Computed values

According to r2SCAN, KV2HO2 (P-3m1) has a mean atomic volume of 9.9 Å³/atom.
According to r2SCAN, K4Ta3NbO12 (Im-3m) has a mean atomic volume of 12.7 Å³/atom.